DFT results

At the DFT-HSE06 level, Ca₂Pt₄ZnSn₃ (P4̄m2, #115) shows an electronic DOS in a window of about ±0.4 eV centered on the Fermi energy of 0.422 states/eV per atom.
According to DFT (LDA), Zr₃Ta₃Ir₂ (R32, #155) has an electronic DOS in a window of about ±0.4 eV centered on the Fermi energy of 0.835 states/eV per atom.
At the r²SCAN+rVV10 level, Hf₂Pd₂Te₇Cl (C2/m, #12) (two solute atoms near each other) shows an electronic DOS in a window of about ±0.4 eV centered on the Fermi energy of 0.391 states/eV per atom and a pairwise interaction energy ΔE_int (positive = repulsive) of -0.161 eV.
According to DFT (LDA), Ti2GaN (P63/mmc) has an electronic DOS in a window of about ±0.4 eV centered on the Fermi energy of 0.443 states/eV per atom.
At the DFT-PBEsol level, a neutral N-on-C antisite in Ti2VCN2 (I4/mmm) (30-atom cell) shows an electronic DOS in a window of about ±0.4 eV centered on the Fermi energy of 0.440 states/eV per atom.
According to r²SCAN+SOC, Zn_Sn in Ba₅In₂Sn (Fmmm, #69) (1 in every 4 substituted) has an electronic DOS in a window of about ±0.4 eV centered on the Fermi energy of 0.995 states/eV per atom.
At the DFT-PBEsol level, Ga_Fe in YFe₂O₄ (P2/m, #10) (1 in every 8 substituted) (remark: doubtful: the moment doesn't fit the electron count, so bands are partly filled on this k-mesh) shows an electronic DOS in a window of about ±0.4 eV centered on the Fermi energy of 0.446 states/eV per atom, a spin polarization P close to the Fermi level of -7.65 %, a total magnetic moment per cell of 3.895 Bohr magnetons and a largest atomic spin magnetic moment of 3.466 Bohr magnetons.
According to DFT-PBEsol, C_N (site 5 of 8) in WMo₂CrN₄ (P3m1, #156) (with 4.17% carbon) (remark: doubtful: the average over energy may be far from the value at the Fermi level itself, and can even change the other way) has an electronic DOS in a window of about ±0.4 eV centered on the Fermi energy of 0.470 states/eV per atom.
According to SOGGA, Pt₅InGe (P4/mmm, #123) has an electronic DOS in a window of about ±0.4 eV centered on the Fermi energy of 0.482 states/eV per atom.
According to DFT-r2SCAN, Zr₂TiMo₃N₆ (P312, #149) (remark: doubtful: the cell's symmetry or starting geometry may have kept it from a lower structure) has an electronic DOS in a window of about ±0.4 eV centered on the Fermi energy of 0.339 states/eV per atom.
At the HSE12 level, Sr substituting for Y (14-fold site) in Y3ZrRh4 (P4/mmm) (1 in 12) shows an electronic DOS in a window of about ±0.4 eV centered on the Fermi energy of 0.376 states/eV per atom.
At the DFT-r2SCAN level, Sc_Te⁰ (site 2 of 2) in Sc₆Te₃SeS₂ (C2/m, #12) (cell size N_atoms = 36) shows an electronic DOS in a window of about ±0.4 eV centered on the Fermi energy of 0.589 states/eV per atom.
According to DFT-PBEsol, Ca_K (14-fold site) in K₃Sb₂ (C2/c, #15) (1 in every 18 substituted) (remark: doubtful: the average over energy may be far from the value at the Fermi level itself, and can even change the other way) has an electronic DOS in a window of about ±0.4 eV centered on the Fermi energy of 0.599 states/eV per atom.
At the DFT-HSE06 level, AgInSe2 (R-3m) (remark: doubtful: the average over energy may be far from the value at the Fermi level itself, and can even change the other way) shows an electronic DOS in a window of about ±0.4 eV centered on the Fermi energy of 0.221 states/eV per atom.
At the r²SCAN+SOC level, Al_Si (site 2 of 2) in W₂TiSi₂C₅ (P3m1, #156) (1 in every 8 substituted) shows an electronic DOS in a window of about ±0.4 eV centered on the Fermi energy of 0.349 states/eV per atom.
At the HSE12 level, Sc substituting for Nb in Nb3Te4 (P63/m) (5.56% Sc) shows an electronic DOS in a window of about ±0.4 eV centered on the Fermi energy of 0.201 states/eV per atom.
At the optB86b-vdW level, Sc_La⁰ in Mg₆LaSc (P4/mmm, #123) (cell size N_atoms = 32) shows an electronic DOS in a window of about ±0.4 eV centered on the Fermi energy of 0.581 states/eV per atom.
At the AM05 level, V_Mg⁰ (2-fold site) in Mg₇Au₂In (I4/mmm, #139) (cell size N_atoms = 50) (remark: doubtful: a label or description may not fit the structure that was computed) shows an electronic DOS in a window of about ±0.4 eV centered on the Fermi energy of 0.378 states/eV per atom.
According to DFT-r2SCAN, Ti_Zr⁰ in TiZrCN (R3m, #160) (cell size N_atoms = 28) has an electronic DOS in a window of about ±0.4 eV centered on the Fermi energy of 0.299 states/eV per atom.
According to DFT-PBEsol, vanadium at the Nb position (site 2 of 2) in Nb₂Mo₂CN₃ (P3m1, #156) (with 25% vanadium) has an electronic DOS in a window of about ±0.4 eV centered on the Fermi energy of 0.450 states/eV per atom.
According to DFT-HSE06, V_Ga⁰ (8-fold site) in Ca₃Cu₂Ga₉ (C2/m, #12) (cell size N_atoms = 28) has an electronic DOS in a window of about ±0.4 eV centered on the Fermi energy of 0.246 states/eV per atom.
At the DFT-PBEsol level, Sr substituting for Zr (6-fold site) in Zr3AlC2 MAX phase (P63/mmc) (1 in 18) shows an electronic DOS in a window of about ±0.4 eV centered on the Fermi energy of 0.357 states/eV per atom.
At the DFT-PBEsol level, InSb₂ (P6/mmm, #191) shows an electronic DOS in a window of about ±0.4 eV centered on the Fermi energy of 0.526 states/eV per atom.
At the r²SCAN+D3(BJ)-ATM level, PtAg₃ (I4/mmm, #139) shows an electronic DOS in a window of about ±0.4 eV centered on the Fermi energy of 0.262 states/eV per atom.